Simulation summary

* Se in place of As or P at the interface of In0.5Ga0.5P on GaAs(001), 1.56×10¹⁴ per cm²: r²SCAN E_rel (As site, GaAs interior, main interface site = 0) 0.15 eV, energy for As-site substitution in the seventh GaAs atomic plane with respect to the main interfacial site 0.15 eV, energy relative to the main interface site (As site, third atomic layer of GaAs) 0.15 eV, site energy w.r.t. the main interface site (substituting for As, 1st GaAs atomic layer) 0.07 eV, substitutional impurity energy on the phosphorus site in the second atomic plane of In0.5Ga0.5P, referenced to the principal interface site 0.00 eV, E_rel (P site, In0.5Ga0.5P interior, main interface site = 0) -0.02 eV
* P-doped TiN(111)/4H-SiC(0001) interface (P on Si site), 3.05×10¹⁴ per cm²: r²SCAN (remark: a lone dopant may differ; an idealized interface; this method failed its lab check on Si and Ge) E(X_Si, interior of 4H-SiC) − E(X, main interface site) 1.10 eV, relative energy of the substitutional impurity on the Si site in the 5th atomic layer of 4H-SiC (main interface site = 0) 0.84 eV, substitutional site energy on the silicon sublattice, third atomic layer of 4H-SiC, with the main interface site as zero 0.50 eV, E(Si site, 1st atomic layer of 4H-SiC) − E(main interface site) 0.00 eV